Formula, System, Functional, Remark, Hf Bader charge (ground state) [e], "QTAIM charge of Hf in the presence of the core hole, including the hole's charge [e]"
amorphous HfO2 surface with F at an areal density of 6.7 atoms/nm², "surface Hf atom (bonded to 5 O and F, and to C of the adsorbate; 3.3 Å below the adsorbate-free surface's top heavy atom) beside intact adsorbed AlEt3, areal coverage of 0.84 per square nanometer", r²SCAN on r²SCAN+rVV10 geometries, "one small patch, and a learned potential made the glass; the surface is metastable, as it has a lower form", 2.60, 2.66